Calculated properties

B1 magnesium oxide, Mn_Mg center, charge +1, spin 2, about D4h symmetry, nucleus: Mg with 6 O at 2.07 to 2.11 Å, 4.24 Å from the atom with the most spin, mean of 2 alike
functional: HSE
remark: the isotropic part lacks core polarization
principal value of A(²⁵Mg) with the lowest magnitude: -0.46 MHz
²⁵Mg HFC principal component A_ii (middle in magnitude): -0.46 MHz
largest-magnitude principal value of the ²⁵Mg hyperfine tensor: -0.80 MHz